Calculated properties

| formula | symmetry | method | remark | top optical phonon [cm-1] |
|---|---|---|---|---|
| YCu2Al3 | P6/mmm | DFT (LDA) | without LO-TO splitting | 499 |